Calculated properties

spin-polarized r²SCAN+rVV10 on geometries relaxed without spin gives (001)-oriented polar orthorhombic Hf0.5Zr0.5O2 (space group Pca2_1) between short-circuited titanium-terminated TiN(111) electrodes (8 cation planes thick, ordered alloy, rock-salt TiN strained to fit the film, abrupt single-domain model, polarization counted from cubic fluorite, with W in place of the metal of the electrode's first plane at its top interface, at the top electrode) (remark: the same calculation in r2SCAN+rVV10 missed its lab check; includes any change in the interface's bonding) a Δφ_Bn on switching P from pointing toward the electrode to pointing away from it of -0.28 eV.